Computed values

tetragonal Co9Ge4B2 [I-42m] | r2SCAN, from the optical spectrum | free-carrier plasma energy 2.79 eV
rhombohedral Ca2RhCu3 [R-3m] | r2SCAN, from the optical spectrum | free-carrier plasma energy 4.07 eV
tetragonal Ti5In2Sb [I4/mmm] | r2SCAN, from the optical spectrum | free-carrier plasma energy 2.53 eV